DFT results

At the r2SCAN+rVV10 level, rhombohedral TlLi$_{2}$SbBr$_{6}$ (space group R$\bar{3}$) shows a Tl 6s orbital occupancy per atom of 2.0, a normalized first moment of the occupied Tl 6s projected density of states about the VBM of -4.13 eV, a Tl 6p orbital occupancy per atom of 0.8, a Sb 5s orbital occupancy per atom of 2.0, a normalized first moment of the occupied Sb 5s projected density of states about the VBM of -7.89 eV and a Sb 5p orbital occupancy per atom of 2.1. At the r2SCAN+rVV10 level, triclinic C$_{12}$H$_{22}$N$_{10}$O$_{8}$ (space group P$\bar{1}$) shows a C 2p orbital occupancy per atom of 2.7, a normalized first moment of the occupied C 2p projected density of states about the VBM of -5.36 eV, a H 1s orbital occupancy per atom of 0.6, a normalized first moment of the occupied H 1s projected density of states about the VBM of -5.90 eV, an O 2p orbital occupancy per atom of 4.6 and a normalized first moment of the occupied O 2p projected density of states about the VBM of -3.15 eV. At the r2SCAN level, tetragonal Ga$_{8}$Cu$_{4}$Yb (space group I4/mmm) shows an Yb 5d orbital occupancy per atom of 2.3, an ytterbium 5d band centre (filled states only, Fermi level at zero) of -3.99 eV, an Yb 4f orbital occupancy per atom of 13.7, an ytterbium 4f band centre (filled states only, Fermi level at zero) of -0.55 eV, a Cu 3d orbital occupancy per atom of 9.7 and a copper 3d band centre (filled states only, Fermi level at zero) of -3.94 eV. At the r2SCAN+U level, monoclinic NpFeAg$_{2}$O$_{6}$ (space group C2/m) shows a Np 5f orbital occupancy per atom of 3.5, a normalized first moment of the occupied Np 5f projected density of states about the VBM of -2.45 eV, an O 2p orbital occupancy per atom of 4.7 and a normalized first moment of the occupied O 2p projected density of states about the VBM of -2.96 eV. At the r2SCAN level, Tl2Ru2O7 (space group Fd-3m) shows a Tl 6s orbital occupancy per atom of 1.0, a normalized first moment of the occupied Tl 6s projected density of states about the VBM of -5.89 eV, a Tl 6p orbital occupancy per atom of 0.7, a normalized first moment of the occupied Tl 6p projected density of states about the VBM of -4.68 eV, a Ru 4d orbital occupancy per atom of 5.8 and a normalized first moment of the occupied Ru 4d projected density of states about the VBM of -3.88 eV. At the r2SCAN level, orthorhombic Ga$_{3}$MnHf$_{4}$ (space group Pmm2) shows a Hf 5d orbital occupancy per atom of 3.0, a hafnium 5d band centre (filled states only, Fermi level at zero) of -1.81 eV, a Mn 3d orbital occupancy per atom of 5.6, a manganese 3d band centre (filled states only, Fermi level at zero) of -2.61 eV, a Ga 4s orbital occupancy per atom of 1.0 and a gallium 4s band centre (filled states only, Fermi level at zero) of -6.97 eV. According to r2SCAN, hexagonal Y$_{4}$N$_{3}$S (space group P6$_{3}$/mmc) has an Y 4d orbital occupancy per atom of 1.6, an yttrium 4d band centre (filled states only, Fermi level at zero) of -3.76 eV, a N 2p orbital occupancy per atom of 4.2, a nitrogen 2p band centre (filled states only, Fermi level at zero) of -3.74 eV, a S 3p orbital occupancy per atom of 4.7 and a sulfur 3p band centre (filled states only, Fermi level at zero) of -4.86 eV. At the r2SCAN level, tetragonal Au$_{4}$BaAs$_{3}$ (space group P4/mmm) shows an As 4p orbital occupancy per atom of 3.8 and an arsenic 4p band centre (filled states only, Fermi level at zero) of -4.02 eV.